DFT results

AlLiP2S6 (P312, No. 149) was studied in r²SCAN, where its density equals 2.39 g/cm³, its energy above competing phases equals 29 meV/atom and its cohesive energy equals 3.71 eV/atom.
AgHg2GaSe4 (I-42m) was studied in r2SCAN+rVV10, where its density equals 6.96 g/cm³, its energy above competing phases equals 14 meV/atom and its cohesive energy equals 2.68 eV/atom.
Within r2SCAN+rVV10, CNb2S MAX phase (P63/mmc, No. 194) is found to have a density of 6.96 g/cm³, an energy above competing phases of 1 meV/atom, a cohesive energy of 7.06 eV/atom and a states at Fermi level of 0.42 per eV per atom.
YF (P-3m1) was studied in GGA-PBE, where its density equals 4.52 g/cm³, its energy above competing phases equals 315 meV/atom, its cohesive energy equals 5.10 eV/atom and its states at Fermi level equals 0.45 per eV per atom.
IrP3H6 (R32) was studied in r²SCAN, where its density equals 4.45 g/cm³, its energy above competing phases equals 62 meV/atom and its cohesive energy equals 3.37 eV/atom.
Within r2SCAN+U, AgCs2F6Ni (Cmcm, No. 63) is found to have a density of 5.57 g/cm³ and an energy above competing phases of 20 meV/atom.
Within r2SCAN+D4, BrClGe2H6 (Cm, No. 8) is found to have a density of 2.62 g/cm³ and an energy above competing phases of 45 meV/atom.
Within r2SCAN+rVV10, SnBrF3 (P4/mbm) is found to have a density of 4.15 g/cm³, an energy above competing phases of 45 meV/atom and a cohesive energy of 3.67 eV/atom.
Within r²SCAN, Gd2O (R-3m, No. 166) is found to have a density of 8.45 g/cm³ and a cohesive energy of 5.59 eV/atom.
Ag2Gd (I4/mmm, No. 139) was studied in r²SCAN, where its density equals 9.49 g/cm³, its energy above competing phases equals -38 meV/atom, its cohesive energy equals 3.50 eV/atom and its states at Fermi level equals 0.36 per eV per atom.
Within r2SCAN+rVV10, Cl3FeI3Zr (R3, No. 146) is found to have a density of 4.16 g/cm³ and a cohesive energy of 3.65 eV/atom.
Within r²SCAN, FeMnO6Sm2 (P21/c, No. 14) is found to have a density of 7.25 g/cm³ and an energy above competing phases of 14 meV/atom.